DFT results

cubic diamond (C), substitutional Os impurity (OsC), charge +1, spin 1/2, about D2d symmetry, nucleus: C with 3 C at 1.51 to 1.52 Å and 1 Os at 1.83 Å, 1.83 Å from the atom with the most spin, mean of 4 alike by PBEsol on HSE06 geometries (remark: not a gapped ground state in this method) → A_iso(¹³C) -7.09 MHz, anisotropic ¹³C HFC A_aniso (A∥ = A_iso + 2A_aniso) 1.03 MHz, local spin population from Voronoi analysis 0.015 electrons
4H-SiC (P63mc), N-Cl pair (NC–ClC), 4H polytype, charge +1, spin 1/2, on the hexagonal site of C and the hexagonal site of C, about C1 symmetry, nucleus: C with 4 Si at 1.87 to 1.90 Å, 4.41 Å from the atom with the most spin by PBEsol on HSE06 geometries → A_iso(¹³C) 22.4 MHz, anisotropic ¹³C HFC A_aniso (A∥ = A_iso + 2A_aniso) 1.29 MHz, local spin population from Voronoi analysis 0.014 electrons